formula, symmetry, case, theory, remark, result
trigonal Zr3Ti3GeSi2, P31m, "neutral Zr monovacancy, 27-atom host supercell", TASK, -, density of states within about 0.4 eV of the Fermi level 0.683 states/eV per atom
Y2Pt4InGa, P-3m1, -, SevenNet-l3i5 (machine-learned potential), -, shear modulus (Hill average) 29.74 GPa; Young's modulus (Hill average) 82.49 GPa; elastic constant C11 165.4 GPa; elastic constant C12 122.2 GPa; elastic constant C13 94.07 GPa; elastic constant C33 149.1 GPa
rhombohedral Ti3Ta2Al2C3, R3m, "neutral C monovacancy (site 3 of 3), 40-atom host supercell", r2SCAN, -, density of states within about 0.4 eV of the Fermi level 0.410 states/eV per atom
IrCoAl2, -, "film, in (110) orientation,, approx. thickness 10 Å, Cu instead of the outermost Al", r2SCAN, -, net moment 0.20 μB/atom
rhombohedral InSbSnS(11-20), R3m, 4.8-Å-thick slab, r2SCAN+rVV10, -, electron affinity 3.86 eV
orthorhombic SrTeO4(100), Pbcn, 8.4-Å-thick slab, HISS, -, ionization energy 8.31 eV
monoclinic Rh3Co7, Cm, -, PBEsol, doubtful: it relaxed to a cell whose proportions differ from the given one's by over 8%, density of states within about 0.4 eV of the Fermi level 1.183 states/eV per atom; spin polarisation near the Fermi level -15.41 %; largest spin moment on one atom 1.797 μB
NiZnAs, F-43m, "Mg substituting for Zn, 1 in 8", r2SCAN, -, lattice constant a 5.627 Å; mean distance from the doped site to its 4 nearest neighbours 2.497 Å; change in volume per atom 0.754 %
GdBiO3, Cm, -, r2SCAN, -, bulk modulus 61 GPa
rhombohedral YPt2Al(11-20), R-3m, 4.3-Å-thick slab, SevenNet-l3i5 (machine-learned potential), -, surface energy 1.21 J/m2
orthorhombic CuSiO3, Pmma, "substitutional Mg impurity at the Si site, on 1 of 8 sublattice sites", r2SCAN+rVV10, not the ground state, substitution energy 3.60 eV
trigonal NaLiBe2P2, P-3m1, -, MS1, -, mean electron mass 0.43 m_e
Hf3Co3Ga, Cmcm, "neutral Hf vacancy (6-fold site), 42-atom cell, from the pure elements", MACE-MPA-0 (machine-learned potential), -, defect formation energy 3.32 eV
Li2BaMnV2O8, P-3, "neutral O vacancy (4-fold site), 42-atom cell, from the pure elements", HSE06, doubtful: it includes the strain energy of another functional's geometry, defect formation energy 5.14 eV
FrRbMnF6, F-43m, -, r2SCAN, -, volume 19.4 Å³/atom
tetragonal Ta4Mo5(110), I4/mmm, 13.6-Å-thick slab, r2SCAN+SOC, -, density of states within about 0.2 eV of the Fermi level 0.753 states/eV per atom
orthorhombic Bi2Te3, Pnma, "nanosheet, 2-layer-thick film", r2SCAN+rVV10, -, hole mass (harmonic mean over directions) 0.689 m_e
La2AsSe, P4/mmm, -, r2SCAN, -, lattice constant a 4.350 Å; lattice constant c 6.142 Å
hexagonal V5BGe3, P63/mcm, "substitutional Ga impurity at the B site, on 1 of 4 sublattice sites", OFR2, doubtful: it includes the strain energy of another functional's geometry, substitution energy 1.99 eV
cubic Pd7In, Fm-3m, "substitutional Hg impurity at the In site, on 1 of 4 sublattice sites", HSE06, -, substitution energy 1.51 eV
rhombohedral Zn5S2SeTe2(11-20), R3m, 4.0-Å-thick slab, N12, -, electron affinity 2.73 eV
Mg6STe4Se, C2, -, GLLB-SC, doubtful, hole mass (harmonic mean over directions) 0.620 m_e
NaCl-type AgF(001), -, 4.9-Å-thick slab, r2SCAN, doubtful: it includes the strain energy of another functional's geometry, surface energy 0.34 J/m2
tetragonal Gd2AgZn(110), P4/mmm, 5.1-Å-thick slab, PBEsol+U+SOC, -, net moment 3.94 μB/atom